First-principles data

* Ga2Co2Sc [#139]: PET-OMat-S (machine-learned potential) bulk modulus 118 GPa